Computed values

2H-MoSe2, Cl_Se center / r2SCAN+rVV10 / minimum Cl–Mo interatomic distance in charge state 0: 2.48 angstrom / Δr(Cl) from the lattice site, q = 0: 0.07 angstrom / minimum Cl–Mo interatomic distance in charge state -1: 2.53 angstrom / Δr(Cl) from the lattice site, q = -1: 0.03 angstrom
(101) surface of α-cristobalite SiO2 with a single-silanol density of 4.9 nm⁻², Zr atom (in C9H24N3Zr; bonded to 3 N, and to 2 O of the surface) of the adsorbed product of the step O-H* + Zr(NEtMe)4 → O-Zr(NEtMe)3* + HNEtMe, 0.61 nm⁻² coverage / r2SCAN ΔSCF on r2SCAN+rVV10 geometries (remark: its lab check passed, but had no case like this; its calibration, in a metal, may not carry over; the product may have lower forms; less sure for a transition metal in a compound) / Zr 3d5/2 XPS peak position on a binding-energy scale zeroed at the adsorbate-free surface's vacuum level and calibrated with one measured line: 186.04 eV